Simulation summary

Compound  Symmetry  System  Theory  Remark  Result
non-crystalline Ga-Zn oxide of metal composition Ga:Zn = 1:5  -  Zn atom (neighbours O at 1.94, 1.95, 1.98 and 2.02 Å; nearest metal Zn at 2.90 Å; 4.73 Å from the defect) at an O vacancy holding one H (charge 0; as H on metal; the missing O was bonded to 1 Ga and 3 Zn; nearest metals Ga at 1.6 Å, Zn at 2.0 Å, Zn at 2.1 Å, Zn at 2.8 Å and Ga at 3.2 Å)  HSE06 on r2SCAN geometries  not checked against measurements; a learned potential made the glass; the isotropic part lacks core polarization; this form is never the stable one in HSE06  a$_{iso}$(⁶⁷Zn) 7.3 MHz; zinc-67 principal hyperfine parameter A of smallest magnitude 6.8 MHz; principal ⁶⁷Zn hyperfine coupling constant of intermediate magnitude 7.0 MHz; ⁶⁷Zn hyperfine principal value (largest in magnitude) 8.1 MHz
non-crystalline In-Zn oxide of metal composition In:Zn = 2:1  -  Zn atom (bonded to 4 O; 3.71 Å from the defect) at an O vacancy holding one H (charge +1; as H on metal; the missing O was bonded to 4 In; nearest metals In at 2.1 Å, In at 2.2 Å, In at 2.6 Å, In at 3.0 Å and In at 3.5 Å)  LAK on r2SCAN geometries  such values missed their lab check; a learned potential made the glass  zinc-67 quadrupolar coupling C_Q -18.0 MHz
wurtzite BeO  P63mc  interstitial F, in the lowest form on its migration path  DFT (r2SCAN)  a rival form or path lies close; not checked against measurements  min eig(P$_{ij}$), elastic dipole tensor, q = -1, E$_F$ − E$_{VBM}$ = 0 (positive for expansion) 16.9 eV; middle eigenvalue of the elastic dipole tensor, charge state -1, E$_F$ at the valence band maximum (positive for lattice expansion) 19.7 eV; largest principal value of the elastic dipole tensor in charge state -1 with the Fermi level at the VBM (positive for lattice expansion) 19.7 eV
gaseous HfCp(OH)2⁺  -  singlet, cation of: (cyclopentadienyl)dihydroxohafnium  ωB97X-D3(BJ)  -  Hf Hirshfeld charge 1.02 e; Hirshfeld charge on the Cp ligand 0.24 e; Hirshfeld (stockholder) charge on each hydroxo group -0.13 e
amorphous Si3N4 with 4.3 NH2 and 4.3 NH per nm²  -  reaction [C2H3O2]* + Mo(NtBu)2(NMe2)2 → NMe2* + [C2H3O2]Mo(NtBu)2(NMe2) (Mo(NtBu)2(NMe2)2 = bis(tert-butylimido)bis(dimethylamido)molybdenum) at a full inhibitor layer of acetic acid (bound by AcOH + NH2* → C2H3O2* + NH3; 4.3 per nm²), 1.16 nm² cell  HSE06-D3(BJ)//r2SCAN+rVV10  not checked against measurements; its edge-sharing tetrahedra may be unusually reactive; one patch of a glass that a learned potential made; other bonds change too; the slab has a lower form  reaction energy from the separated reactants to the adsorbed products 0.47 eV; E(separated products) − E(separated reactants) 1.37 eV
reaction AlH2(MeCp)* → AlH2* + (MeCp)* on Al/Sc-terminated Al3Sc(111)  -  -  harmonic transition-state theory on RPBE//rev-vdW-DF2  DFT didn't follow the whole path  log10 of the rate constant of the forward reaction in s⁻¹ at 200 °C 5.9; log10 of the rate constant of the forward reaction in s⁻¹ at 300 °C 7.1; log10 of the rate constant of the forward reaction in s⁻¹ at 400 °C 8.0; log10 k$_b$ (s⁻¹ per site, unit coverages) at 300 °C 3.4; log10 of the reactive sticking probability at 300 °C -3.0
underdense amorphous InGaZnO$_4$ of density 5.24 g/cm³  -  metal with a share of the trapped electrons at interstitial H (charge -1; with two electrons trapped on metals)  HSE06 ΔSCF on r2SCAN geometries  not checked against measurements; a learned potential made the glass; without the cell's charged background, about 0.2 eV higher per unit of positive charge; some sites may ionize in a larger cell; some sites aren't minima in HSE06; most sites include a lasting rearrangement of the glass; most sites are probably less stable than at charge +1  In 3d BE shift vs. the defect-free film's In mean (average of 35 In sites) -0.45 eV; In 3d binding energy minus its mean value in the defect-free film (minimum over 35 In sites) -1.51 eV; maximum ΔE$_B$(In 3d) over 35 In-occupied sites, referenced to the mean for In in the defect-free film 0.48 eV; In 3d BE shift vs. the defect-free film's In mean (average of the 20 sites with 3 O as bonded neighbors) -0.40 eV; In 3d BE shift vs. the defect-free film's In mean (average of the 13 sites with 4 O as bonded neighbors) -0.49 eV
gas-phase metathesis of Zn(CH$_3$)$_2$ with SiH$_3$N(CH$_3$)$_2$ to form Zn(N(CH$_3$)$_2$)(CH$_3$) and SiH$_3$CH$_3$  -  -  ωB97X-D3(BJ)  -  entropy change of the reaction at 298 K and 1 bar 0.7 J/(mol K); zero-point energy difference (products minus reactants) 0.1 kJ/mol